DFT results

r²SCAN+rVV10 gives Fe4PbAs10O22 (space group P-1, no. 2) (-0.5% (001) biaxial strain) (remark: not the ground state) a lowest zone-center optical phonon frequency (negative if imaginary) of 37.30 cm-1.